First-principles data

Crystal & System & Functional & Remark & Stable charge q between the valence and conduction band edges of a-In$_2$O$_3$ [e] \\
\hline
O vacancy with added F near the amorphous HfO$_2$/amorphous In$_2$O$_3$ interface & in the amorphous In$_2$O$_3$, 1.3 Å away from interface 1 & r2SCAN & one site in one model; shallow levels aren't counted & 1 \\